First-principles data

When SnCSi6 (No. 111) is calculated with PET-OMAD-S (machine-learned potential), the mixing enthalpy with respect to P-4m2 SnSi3 and P-4m2 CSi3 is 93.21 meV/atom.